Relaxed structures from a DFT study of interstitial Ge near the interface of HfO2/SiO2 on Si0.75Ge0.25(001) strained to Si

They can include metastable forms and reference structures, such as a clean host or a free molecule. Learned potentials proposed many of the starting structures, and made any amorphous part.

A periodic cell (Ge23H4Hf33O130Si100), relaxed in r2SCAN:
290
Lattice="10.8885 0 0 0 10.8885 0 1.0626 -0.3853 38.1647" pbc="T T T"
O 2.969 2.837 0.045
O 8.232 8.221 0.115
Si 1.714 1.814 0.29
Si 2.331 7.065 0.306
Si 3.739 8.996 0.316
Si 9.385 9.368 0.277
Si 7.242 6.977 0.408
Si 9.131 3.596 0.543
Si 7.45 1.873 0.562
Si 4.122 3.891 0.64
O 0.782 7.365 0.68
Ge 2.788 10.87 1.502
Ge 5.519 8.107 1.618
Si 8.406 0.109 1.702
Ge 0.092 2.734 1.742
Ge 8.292 5.41 1.812
Si 10.876 8.303 1.767
Si 5.687 2.717 1.858
Si 3.001 5.477 1.904
Si 4.223 1.291 3.015
Ge 6.903 9.607 2.988
Ge 1.412 4.213 3.12
Si 1.465 9.602 3.079
Si 9.744 1.324 3.199
Si 4.317 6.829 3.24
Si 9.668 6.828 3.154
Si 6.916 4.129 3.261
Ge 2.855 2.72 4.404
Si 2.872 8.241 4.448
Si 5.544 0.011 4.463
Si 8.347 2.737 4.505
Ge 8.253 8.2 4.465
Si 0.19 0.005 4.562
Si 5.61 5.483 4.63
Si 10.986 5.522 4.565
Si 6.939 1.372 5.791
Si 4.198 4.087 5.837
Si 1.522 6.87 5.816
Si 9.668 9.542 5.838
Si 1.528 1.394 5.9
Si 9.674 4.106 5.911
Si 4.226 9.554 5.881
Si 6.96 6.848 5.955
Ge 8.301 0.025 7.207
Ge 5.568 2.715 7.192
Ge 2.858 5.485 7.215
Ge 11.012 8.163 7.222
Si 2.907 0.062 7.251
Si 11.053 2.752 7.263
Si 8.346 5.49 7.275
Si 5.582 8.205 7.281
Si 9.681 1.383 8.602
Si 1.503 4.128 8.626
Ge 6.93 4.125 8.611
Si 4.249 6.816 8.628
Ge 1.506 9.578 8.607
Si 6.959 9.556 8.635
Si 4.25 1.386 8.651
Si 9.68 6.819 8.67
Si 5.643 0.045 10
Si 10.982 0.012 9.978
Ge 8.301 2.714 10.014
Si 2.911 2.812 9.964
Si 5.574 5.473 10.018
Si 11.052 5.469 10.017
Ge 2.897 8.184 10.019
Si 8.316 8.204 10.006
Si 1.512 1.408 11.182
Si 9.654 4.127 11.336
Si 6.939 6.842 11.34
Si 4.322 9.57 11.338
Si 4.261 4.121 11.43
Si 1.51 6.821 11.398
Si 9.646 9.557 11.419
Si 6.953 1.356 11.461
Ge 2.915 0.118 12.556
Ge 11.013 2.67 12.588
Ge 8.291 5.49 12.74
Si 11.048 8.197 12.744
Si 5.616 2.741 12.824
Si 2.929 5.545 12.762
Ge 5.637 8.204 12.797
Si 8.289 -0.01 12.859
Ge 1.516 4.078 13.932
Si 1.606 9.61 13.925
Si 4.246 1.332 14.128
Si 9.734 1.329 14.111
Si 9.699 6.858 14.127
Si 6.947 4.116 14.204
Si 4.197 6.917 14.23
Ge 6.987 9.535 14.402
Si 0.509 0.188 15.35
Si 2.6 2.508 15.269
Si 10.881 5.225 15.278
Si 8.678 2.985 15.351
Si 3.22 8.769 15.392
Si 5.802 5.766 15.485
Si 5.008 10.422 15.458
Si 8.207 7.842 15.664
O 1.527 1.39 15.801
O 9.78 4.114 15.847
O 7.018 6.761 15.939
H 0.772 5.839 16.373
O 3.054 3.324 16.598
O 8.132 2.201 16.677
O 11.148 10.242 16.747
H 5.242 -0.035 16.866
O 5.074 5.4 16.897
O 2.427 8.624 16.853
O 8.867 8.086 17.152
Si 1.238 9.349 17.708
Si 2.573 3.382 18.139
O 6.441 3.544 18.091
Si 7.83 2.714 18.179
O 1.042 3.963 18.234
O 9.995 5.9 18.166
Si 5.283 4.653 18.303
Si 9.753 7.489 18.379
O 11.186 8.238 18.413
O 2.678 1.894 18.736
O 9.202 3.456 18.672
O 3.796 4.222 18.829
Si 10.478 4.482 18.81
O 1.944 10.252 18.849
O 7.433 1.474 19.11
O 5.931 5.595 19.452
Si 2.059 0.751 19.676
O 8.966 7.727 19.803
O 0.562 1.282 20.039
O 6.673 10.044 20.127
Si 7.532 0.522 20.394
O 10.727 4.738 20.376
O 9.13 0.245 20.579
O 2.93 0.557 21.016
Si 6.395 5.185 20.953
Si 10.386 1.027 21.2
O 7.837 4.52 21.208
Si 9.19 7.986 21.39
Hf 6.001 8.779 21.46
O 5.294 4.143 21.57
O 6.402 6.653 21.663
O 10.37 8.942 21.729
O 7.077 1.196 21.781
O 3.256 5.742 21.798
O 10.032 2.41 22.046
Hf 9.715 4.454 21.978
O 4.147 8.212 22.013
O 9.322 6.573 22.233
O 7.858 8.572 22.225
O 2.856 3.126 22.294
Si 3.894 4.348 22.318
O 1.547 7.673 22.297
O 11.042 0.268 22.476
Si 3.014 7.168 22.507
O 5.383 10.265 22.712
Hf 3.153 1.01 22.921
O 11.305 4.813 23.276
Hf 0.696 9.219 23.268
O 2.587 9.934 23.421
Hf 7.592 6.634 23.489
Hf 6.587 0.826 23.663
O 4.908 1.941 23.7
O 1.599 1.797 23.866
O 6.479 4.996 23.932
O 3.85 4.58 23.977
Hf 10.445 1.519 24.101
O 8.42 1.956 24.133
O 8.872 4.855 24.092
O 3.356 7.191 24.183
O 5.883 7.607 24.176
Hf 1.853 3.815 24.291
Hf 4.437 9.181 24.265
O 11.485 7.818 24.811
Hf 10.453 6.021 24.868
O 8.768 7.452 24.918
O 10.661 10.579 24.868
O 6.241 10.121 25.016
Hf 7.51 3.589 25.121
Hf 5.047 5.905 25.103
O 3.727 0.309 25.181
O 11.013 3.074 25.377
O 1.404 5.466 25.6
O 6.585 1.653 25.659
Hf 4.547 2.185 25.811
O 2.728 2.998 26.019
O 5.603 3.994 26.038
Hf 2.174 7.3 26.159
O 3.734 8.758 26.175
O 6.737 6.256 26.419
O 3.789 6.013 26.645
O 8.637 9.758 26.642
O 9.821 5.99 26.745
Hf 8.336 7.575 26.907
Hf 10.553 10.41 26.925
Hf 6.847 10.612 26.869
O 1.482 0.767 26.974
O 8.027 3.751 27
O 1.305 9.107 27.018
O 9.953 1.448 27.127
Hf 3.033 10.453 27.055
Hf 0.958 2.71 27.267
O 4.71 0.878 27.447
O 6.554 8.774 27.668
Hf 6.541 4.917 27.991
O 1.975 6.895 28.22
O 9.998 7.929 28.167
O 7.305 1.129 28.266
O 10.41 3.911 28.319
O 2.251 3.793 28.437
Hf 8.908 2.492 28.474
O 4.92 3.681 28.536
Hf 3.414 5.463 28.632
O 8.037 6.187 28.671
Hf 9.975 5.847 28.893
O 5.269 6.38 28.978
O 2.763 9.732 29.037
O 10.625 10.324 29
Hf 0.838 8.497 29.137
Hf 5.614 1.879 29.205
O 0.904 1.852 29.457
O 7.337 3.492 29.47
Hf 5.885 8.295 29.515
O 5.473 10.442 29.699
O 3.746 1.486 29.951
Hf 2.354 2.93 30.288
O 11.093 6.903 30.264
O 9.269 1.861 30.378
O 2.968 5.074 30.518
O 7.501 8.25 30.522
Hf 3.717 10.362 30.632
Hf 10.879 0.472 30.724
O 9.566 4.647 30.859
O 4.508 8.465 30.997
O 11.714 9.331 31.045
O 5.898 2.401 31.191
Hf 7.94 3.223 31.474
O 1.901 0.818 31.693
O 1.086 3.67 31.756
O 3.505 3.269 32.14
Si 10.608 4.481 32.074
Si 7.783 8.42 32.104
O 7.136 4.909 32.193
Hf 11.222 7.842 32.333
Si 4.834 2.417 32.413
O 2.467 7.135 32.358
O 9.232 7.85 32.427
O 9.897 0.138 32.471
O 7.503 9.951 32.519
Hf 2.559 5.118 32.584
O 4.266 0.91 32.709
O 7.815 1.723 32.731
O 11.283 5.774 32.762
O 3.128 9.72 32.764
O 6.547 7.581 32.86
Si 2.718 0.368 33.041
Hf 4.138 7.899 33.018
Si 8.416 0.286 33.104
O 4.823 5.898 33.084
O 9.815 3.548 33.174
Si 6.476 5.929 33.223
O 5.561 3.04 33.675
O 11.354 8.682 34.14
O 2.047 0.75 34.419
O 2.535 5.233 34.553
O 7.42 5.911 34.571
O 8.19 0.179 34.73
Si 10.095 3.427 34.822
O 3.575 7.659 34.915
O 11.616 2.867 35.139
Si 5.171 2.964 35.243
O 3.575 2.584 35.335
O 9.846 4.931 35.34
O 8.897 2.558 35.435
Si 2.075 1.968 35.507
O 9.463 7.469 35.471
Si 8.698 6.059 35.568
Si 2.647 6.484 35.565
Si 10.957 8.139 35.607
O 5.424 4.452 35.74
Si 7.825 1.375 35.76
O 6.26 1.876 35.799
O 1.174 7.014 35.984
O 10.93 9.206 36.87
O 2.003 1.329 36.991
O 3.3 5.95 36.979
O 8.086 5.871 37.084
H 5.272 8.978 37.116
O 8.112 0.865 37.257
Ge 5.628 5.358 37.28
H 10.627 3.662 37.368

A periodic cell (Ge23H4Hf33O130Si100), relaxed in r2SCAN:
290
Lattice="10.8885 0 0 0 10.8885 0 1.0626 -0.3853 38.1647" pbc="T T T"
O 8.312 8.154 0.102
Si 9.481 9.291 0.226
Si 1.818 1.951 0.253
Si 4.045 9.397 0.288
Si 7.259 6.961 0.404
Si 1.956 7.072 0.385
Si 9.18 3.592 0.522
Si 7.517 1.846 0.559
Ge 4.302 4.114 0.618
Ge 2.9 0.167 1.528
Si 0.215 8.164 1.566
Ge 5.579 8.154 1.602
Si 8.52 0.067 1.666
Ge 0.166 2.781 1.721
Ge 8.344 5.404 1.784
Si 5.77 2.743 1.867
Si 2.952 5.574 1.902
Si 9.797 6.83 3.041
Si 1.555 9.604 2.959
Ge 6.998 9.615 2.975
Si 4.302 1.378 3.061
Ge 1.473 4.225 3.144
Si 9.825 1.335 3.155
Si 4.342 6.886 3.203
Si 6.993 4.147 3.263
Si 5.627 0.033 4.443
Ge 2.928 2.771 4.437
Ge 8.381 8.199 4.397
Si 2.926 8.297 4.42
Si 0.28 -0.003 4.486
Si 8.427 2.745 4.484
Si 0.155 5.551 4.547
Si 5.663 5.526 4.583
Si 7.013 1.391 5.776
Si 4.271 4.144 5.837
Si 1.583 6.907 5.789
Si 9.754 9.56 5.794
Si 1.591 1.393 5.865
Si 9.737 4.127 5.89
Si 7.045 6.873 5.897
Si 4.294 9.587 5.859
Ge 8.379 0.036 7.176
Si 2.971 0.084 7.234
Ge 5.637 2.743 7.171
Si 0.229 2.762 7.231
Ge 2.917 5.527 7.202
Si 8.399 5.506 7.247
Si 5.661 8.225 7.239
Ge 11.077 8.189 7.203
Si 4.311 1.414 8.629
Si 9.745 1.4 8.58
Si 1.564 4.145 8.596
Ge 6.991 4.147 8.597
Si 4.32 6.848 8.604
Si 9.736 6.839 8.641
Ge 1.57 9.599 8.592
Si 7.025 9.575 8.605
Si 2.967 2.833 9.945
Si 11.042 0.031 9.962
Si 5.702 0.063 9.973
Ge 8.36 2.728 9.994
Si 5.629 5.493 10.001
Si 11.104 5.482 9.988
Ge 2.961 8.205 10.002
Si 8.372 8.219 9.985
Si 1.566 1.429 11.167
Si 9.709 4.144 11.318
Si 6.994 6.861 11.324
Si 4.381 9.593 11.321
Si 7.006 1.371 11.441
Si 4.313 4.141 11.414
Si 1.564 6.834 11.372
Si 9.7 9.572 11.4
Ge 2.968 0.136 12.542
Ge 11.062 2.687 12.575
Ge 8.341 5.504 12.725
Si 2.974 5.558 12.747
Si 11.098 8.205 12.724
Si 8.336 0.002 12.84
Si 5.664 2.754 12.807
Ge 5.686 8.219 12.781
Ge 1.561 4.095 13.924
Si 1.653 9.621 13.903
Si 9.775 1.345 14.095
Si 4.292 1.35 14.12
Si 9.745 6.871 14.118
Si 6.992 4.129 14.189
Si 4.24 6.934 14.214
Ge 7.031 9.549 14.388
Si 0.546 0.193 15.327
Si 2.636 2.517 15.261
Si 8.715 2.993 15.345
Si 10.92 5.234 15.274
Si 3.258 8.783 15.381
Si 5.051 10.435 15.446
Si 5.839 5.775 15.472
Si 8.244 7.853 15.653
O 1.568 1.39 15.783
O 9.819 4.121 15.841
O 7.055 6.77 15.925
H 0.805 5.845 16.375
O 3.066 3.325 16.601
O 8.158 2.209 16.668
O 11.176 10.244 16.722
O 2.457 8.635 16.84
H 5.288 -0.025 16.855
O 5.106 5.405 16.882
O 8.892 8.097 17.146
Si 1.261 9.356 17.691
Si 2.58 3.39 18.14
O 6.445 3.533 18.079
Si 7.84 2.713 18.171
O 1.05 3.972 18.241
O 10.013 5.91 18.167
Si 5.296 4.652 18.289
Si 9.774 7.499 18.377
O 11.208 8.248 18.403
O 9.204 3.467 18.669
O 2.677 1.908 18.753
O 3.806 4.235 18.817
Si 10.483 4.488 18.812
O 1.959 10.263 18.834
O 7.448 1.474 19.107
O 5.941 5.584 19.448
Si 2.054 0.754 19.677
O 8.982 7.732 19.8
O 11.438 1.268 20.036
O 6.657 10.047 20.128
Si 7.521 0.523 20.396
O 10.716 4.736 20.383
O 9.116 0.237 20.596
O 2.916 0.553 21.023
Si 6.375 5.176 20.957
Si 10.378 1.018 21.204
O 7.816 4.512 21.225
Si 9.175 7.979 21.392
Hf 5.981 8.776 21.456
O 5.268 4.139 21.573
O 6.373 6.645 21.667
O 7.055 1.196 21.782
O 3.232 5.735 21.806
O 10.345 8.941 21.752
O 10.019 2.402 22.049
Hf 9.699 4.448 21.982
O 4.13 8.205 22.028
O 9.301 6.565 22.236
O 7.834 8.561 22.218
O 2.831 3.12 22.302
Si 3.871 4.341 22.326
O 1.528 7.671 22.302
O 11.041 0.266 22.481
Si 2.993 7.161 22.516
O 5.371 10.253 22.716
Hf 3.126 1.006 22.929
O 11.28 4.806 23.288
Hf 0.678 9.213 23.279
O 2.57 9.928 23.429
Hf 7.564 6.62 23.49
Hf 6.563 0.821 23.666
O 4.882 1.93 23.709
O 1.576 1.794 23.88
O 3.826 4.571 23.986
O 6.452 4.986 23.951
Hf 10.421 1.515 24.104
O 8.395 1.949 24.14
O 8.846 4.844 24.096
O 3.33 7.181 24.192
O 5.859 7.593 24.19
Hf 1.829 3.81 24.306
Hf 4.418 9.17 24.269
O 11.455 7.807 24.817
Hf 10.42 6.012 24.878
O 8.729 7.435 24.93
O 10.631 10.574 24.873
O 6.211 10.116 25.023
Hf 7.484 3.579 25.136
Hf 5.02 5.896 25.121
O 3.698 0.303 25.195
O 10.983 3.062 25.389
O 1.371 5.456 25.612
O 6.559 1.645 25.667
Hf 4.519 2.174 25.826
O 2.7 2.989 26.033
O 5.573 3.983 26.056
Hf 2.146 7.289 26.165
O 3.704 8.749 26.18
O 6.695 6.248 26.446
O 3.755 5.999 26.659
O 8.602 9.742 26.65
O 9.781 5.973 26.753
Hf 8.294 7.561 26.921
Hf 10.518 10.398 26.93
Hf 6.815 10.6 26.879
O 1.449 0.754 26.988
O 7.989 3.739 27.019
O 1.272 9.096 27.023
O 9.915 1.433 27.14
Hf 3.004 10.443 27.062
Hf 0.923 2.696 27.279
O 4.677 0.866 27.464
O 6.509 8.774 27.695
Hf 6.499 4.901 28.013
O 1.938 6.883 28.225
O 9.961 7.915 28.171
O 7.262 1.109 28.287
O 10.373 3.891 28.327
Hf 8.867 2.474 28.487
O 2.213 3.777 28.45
O 4.878 3.665 28.563
Hf 3.373 5.449 28.649
O 8.003 6.166 28.686
Hf 9.938 5.828 28.894
O 5.223 6.368 28.998
O 2.739 9.707 29.042
O 10.591 10.31 29.007
Hf 11.694 8.484 29.134
Hf 5.568 1.855 29.236
O 0.869 1.838 29.477
O 7.294 3.468 29.488
Hf 5.81 8.294 29.541
O 5.414 10.436 29.741
O 3.699 1.47 29.977
Hf 2.317 2.923 30.306
O 11.056 6.891 30.263
O 9.231 1.846 30.391
O 2.898 5.072 30.533
O 7.427 8.237 30.537
Hf 10.844 0.457 30.732
Hf 3.649 10.34 30.663
O 9.53 4.625 30.862
O 4.449 8.452 31.047
O 11.701 9.316 31.043
O 5.854 2.385 31.224
Hf 7.9 3.207 31.486
O 1.87 0.791 31.714
O 1.045 3.637 31.787
Si 10.567 4.458 32.08
Si 7.725 8.397 32.118
O 3.476 3.275 32.151
O 7.074 4.903 32.174
Hf 11.166 7.816 32.306
O 2.41 7.124 32.395
O 9.176 7.813 32.406
O 9.854 0.116 32.471
Si 4.797 2.42 32.453
O 7.462 9.926 32.548
Hf 2.514 5.103 32.615
O 7.772 1.703 32.741
O 4.216 0.923 32.775
O 11.237 5.756 32.76
O 3.093 9.715 32.824
O 6.497 7.558 32.887
Si 8.377 0.268 33.115
Si 2.671 0.363 33.08
O 4.756 5.879 33.115
Hf 4.058 7.886 33.095
O 9.754 3.543 33.182
Si 6.41 5.906 33.215
O 5.524 3.065 33.713
O 11.262 8.685 34.098
O 1.952 0.729 34.44
O 2.432 5.193 34.587
O 7.323 5.838 34.586
O 8.163 0.175 34.745
Si 10.031 3.431 34.832
O 3.462 7.574 34.979
O 11.544 2.856 35.15
O 3.504 2.562 35.263
Si 5.097 2.917 35.271
O 9.781 4.942 35.339
O 8.823 2.577 35.444
O 9.328 7.489 35.424
Si 2.007 1.96 35.513
Si 8.614 6.053 35.558
Si 2.481 6.432 35.626
Si 10.831 8.153 35.552
Si 7.783 1.368 35.772
O 6.21 1.85 35.811
O 5.301 4.398 35.846
O 11.885 6.994 35.957
O 10.856 9.231 36.797
O 2.004 1.359 37.011
Si 5.575 5.466 37.064
O 2.919 5.864 37.113
O 8.004 5.876 37.081
H 5.73 9.489 37.188
O 8.092 0.868 37.267
H 10.656 3.663 37.343
O 4.098 2.572 38.045
O 3.846 8.027 38.105

A periodic cell (Ge23H4Hf33O130Si100), relaxed in r2SCAN:
290
Lattice="10.8885 0 0 0 10.8885 0 1.0626 -0.3853 38.1647" pbc="T T T"
O 8.308 8.18 0.109
Si 9.478 9.315 0.226
Si 1.781 1.928 0.283
Si 4.04 9.399 0.298
Si 7.271 6.974 0.409
Si 1.939 7.071 0.4
Si 9.164 3.6 0.524
Si 7.486 1.864 0.558
Si 4.148 4.041 0.608
Ge 2.897 0.166 1.545
Si 0.201 8.175 1.572
Ge 5.581 8.158 1.608
Si 8.5 0.086 1.669
Ge 0.139 2.787 1.736
Si 5.712 2.801 1.815
Ge 8.342 5.415 1.792
Si 2.949 5.554 1.899
Si 9.788 6.839 3.05
Si 1.542 9.607 2.966
Ge 6.991 9.624 2.98
Si 4.303 1.402 3.055
Si 9.803 1.338 3.167
Ge 1.456 4.231 3.154
Si 6.964 4.156 3.245
Si 4.333 6.882 3.197
Si 5.615 0.044 4.44
Ge 2.914 2.773 4.439
Ge 8.369 8.205 4.403
Si 2.915 8.293 4.417
Si 0.266 0 4.492
Si 8.397 2.752 4.476
Si 5.651 5.53 4.584
Si 0.139 5.556 4.555
Si 6.998 1.397 5.779
Si 4.258 4.148 5.838
Si 1.572 6.91 5.792
Si 9.742 9.564 5.8
Si 1.577 1.397 5.867
Si 9.713 4.131 5.887
Si 7.031 6.878 5.899
Si 4.28 9.592 5.852
Ge 8.364 0.041 7.178
Si 2.957 0.084 7.233
Ge 5.621 2.747 7.173
Si 0.21 2.766 7.228
Ge 2.905 5.53 7.205
Si 8.383 5.51 7.25
Si 5.646 8.231 7.237
Ge 11.065 8.191 7.206
Si 4.296 1.415 8.629
Si 9.731 1.403 8.581
Si 1.547 4.148 8.595
Ge 6.977 4.149 8.6
Si 9.723 6.84 8.642
Si 4.307 6.852 8.605
Ge 1.558 9.601 8.594
Si 7.011 9.578 8.606
Si 2.951 2.834 9.943
Si 11.028 0.033 9.963
Si 5.688 0.065 9.973
Ge 8.346 2.731 9.996
Si 5.615 5.496 10.002
Si 11.09 5.483 9.99
Ge 2.948 8.206 10.004
Si 8.357 8.221 9.985
Si 1.552 1.431 11.168
Si 9.695 4.145 11.32
Si 6.981 6.862 11.325
Si 4.368 9.594 11.323
Si 6.992 1.373 11.442
Si 4.298 4.142 11.413
Si 1.551 6.835 11.373
Si 9.686 9.574 11.4
Ge 2.954 0.137 12.542
Ge 11.049 2.688 12.577
Ge 8.327 5.504 12.727
Si 2.96 5.558 12.748
Si 11.084 8.206 12.724
Si 8.323 0.003 12.841
Si 5.65 2.755 12.807
Ge 5.673 8.22 12.783
Ge 1.547 4.095 13.926
Si 1.641 9.622 13.902
Si 9.762 1.344 14.095
Si 4.278 1.35 14.119
Si 9.732 6.872 14.118
Si 6.978 4.129 14.189
Si 4.228 6.933 14.215
Ge 7.018 9.55 14.39
Si 0.533 0.192 15.327
Si 2.624 2.516 15.261
Si 8.701 2.992 15.345
Si 10.905 5.234 15.275
Si 3.245 8.782 15.38
Si 5.037 10.435 15.446
Si 5.826 5.774 15.474
Si 8.231 7.853 15.654
O 1.554 1.39 15.783
O 9.804 4.121 15.84
O 7.041 6.771 15.924
H 0.79 5.845 16.376
O 3.056 3.324 16.6
O 8.147 2.205 16.667
O 11.163 10.242 16.721
O 2.443 8.632 16.837
H 5.272 -0.023 16.855
O 5.095 5.403 16.884
O 8.88 8.092 17.147
Si 1.248 9.353 17.69
Si 2.571 3.386 18.14
O 6.437 3.531 18.076
Si 7.83 2.708 18.171
O 1.041 3.968 18.239
O 10.003 5.905 18.167
Si 5.287 4.648 18.29
Si 9.763 7.494 18.377
O 11.196 8.244 18.401
O 2.669 1.903 18.75
O 9.196 3.461 18.667
O 3.798 4.23 18.818
Si 10.474 4.483 18.813
O 1.948 10.258 18.832
O 7.436 1.47 19.107
O 5.933 5.578 19.449
Si 2.048 0.749 19.675
O 8.971 7.726 19.801
O 11.433 1.264 20.037
O 6.652 10.039 20.126
Si 7.515 0.516 20.395
O 10.709 4.73 20.382
O 9.111 0.231 20.59
O 2.912 0.546 21.019
Si 6.371 5.168 20.957
Si 10.372 1.011 21.203
O 7.812 4.502 21.222
Si 9.168 7.972 21.393
Hf 5.976 8.768 21.455
O 5.264 4.13 21.572
O 6.37 6.637 21.668
O 10.34 8.931 21.75
O 7.051 1.186 21.782
O 3.227 5.725 21.805
O 10.013 2.394 22.049
Hf 9.693 4.439 21.982
O 4.125 8.194 22.027
O 9.294 6.557 22.235
O 7.828 8.554 22.219
O 2.827 3.11 22.3
Si 3.866 4.331 22.325
O 1.523 7.66 22.301
O 11.033 0.256 22.479
Si 2.988 7.151 22.516
O 5.365 10.244 22.715
Hf 3.122 0.995 22.927
O 11.276 4.796 23.287
Hf 0.673 9.202 23.278
O 2.564 9.918 23.426
Hf 7.559 6.612 23.492
Hf 6.56 0.81 23.666
O 4.878 1.919 23.707
O 1.573 1.783 23.877
O 6.449 4.976 23.948
O 3.821 4.561 23.985
Hf 10.417 1.504 24.103
O 8.392 1.938 24.139
O 8.842 4.834 24.095
O 3.325 7.171 24.192
O 5.855 7.583 24.191
Hf 1.825 3.799 24.304
Hf 4.412 9.16 24.27
O 11.452 7.796 24.816
Hf 10.417 6.001 24.878
O 8.728 7.425 24.93
O 10.628 10.563 24.871
O 6.21 10.103 25.021
Hf 7.479 3.568 25.134
Hf 5.016 5.884 25.12
O 3.696 0.289 25.193
O 10.98 3.051 25.387
O 1.368 5.445 25.612
O 6.554 1.633 25.665
Hf 4.515 2.161 25.822
O 2.696 2.977 26.031
O 5.569 3.971 26.052
Hf 2.143 7.277 26.165
O 3.702 8.737 26.18
O 6.694 6.235 26.443
O 8.601 9.729 26.649
O 3.753 5.987 26.659
O 9.78 5.96 26.753
Hf 8.294 7.548 26.922
Hf 10.517 10.387 26.928
Hf 6.814 10.585 26.878
O 1.448 0.742 26.986
O 7.986 3.728 27.016
O 1.27 9.083 27.023
O 9.914 1.421 27.138
Hf 3.001 10.429 27.066
Hf 0.921 2.684 27.278
O 4.674 0.852 27.46
O 6.512 8.759 27.695
Hf 6.497 4.889 28.011
O 1.937 6.871 28.226
O 9.958 7.899 28.174
O 7.261 1.097 28.282
O 10.371 3.879 28.327
Hf 8.865 2.462 28.485
O 2.21 3.766 28.45
O 4.876 3.654 28.559
Hf 3.371 5.437 28.651
O 8 6.154 28.687
Hf 9.935 5.814 28.897
O 5.222 6.356 28.998
O 2.735 9.697 29.045
O 10.589 10.296 29.004
Hf 11.691 8.47 29.135
Hf 5.565 1.842 29.225
O 0.866 1.825 29.475
O 7.293 3.459 29.485
Hf 5.815 8.28 29.542
O 5.414 10.419 29.734
O 3.696 1.456 29.972
Hf 2.314 2.909 30.305
O 11.055 6.874 30.264
O 9.229 1.83 30.387
O 2.903 5.053 30.536
O 7.43 8.221 30.543
Hf 10.839 0.442 30.73
Hf 3.654 10.328 30.665
O 9.529 4.61 30.867
O 4.455 8.442 31.048
O 11.692 9.298 31.042
O 5.857 2.356 31.209
Hf 7.896 3.192 31.486
O 1.857 0.774 31.715
O 1.047 3.624 31.788
Si 10.569 4.444 32.083
Si 7.724 8.378 32.125
O 3.476 3.249 32.152
O 7.073 4.879 32.191
Hf 11.168 7.8 32.31
Si 4.794 2.381 32.433
O 2.415 7.104 32.394
O 9.177 7.798 32.416
O 9.854 0.094 32.471
Hf 2.522 5.084 32.62
O 7.46 9.907 32.556
O 4.207 0.881 32.738
O 7.781 1.686 32.736
O 11.24 5.742 32.763
O 3.075 9.686 32.825
O 6.493 7.54 32.889
Si 2.66 0.336 33.076
Si 8.378 0.251 33.116
O 4.755 5.859 33.114
Hf 4.064 7.868 33.091
O 9.762 3.529 33.19
Si 6.411 5.887 33.231
O 5.541 2.997 33.688
O 11.279 8.671 34.101
O 1.963 0.716 34.444
O 2.428 5.184 34.594
O 7.345 5.844 34.588
O 8.164 0.165 34.746
Si 10.043 3.42 34.837
O 3.481 7.56 34.982
O 11.558 2.845 35.157
O 3.525 2.537 35.279
Si 5.12 2.921 35.252
O 9.793 4.931 35.348
O 8.838 2.562 35.45
O 9.352 7.48 35.434
Si 2.024 1.951 35.512
Si 8.631 6.047 35.563
Si 2.498 6.422 35.631
Si 10.85 8.149 35.559
Si 7.788 1.36 35.773
O 6.218 1.846 35.824
O 5.311 4.407 35.761
O 1.021 6.999 35.98
O 10.867 9.238 36.797
O 2.017 1.357 37.018
O 2.943 5.86 37.122
O 8.029 5.882 37.091
Ge 5.573 5.504 37.164
H 5.713 9.491 37.194
O 8.102 0.855 37.267
H 10.656 3.67 37.35
O 4.068 2.592 38.134
O 3.844 8.02 38.125
